Computed values

Q: What does DFT-r2SCAN give for rhombohedral BaTiO3?
A: The energy difference ΔE with respect to the Amm2 phase is -0.46 meV per atom.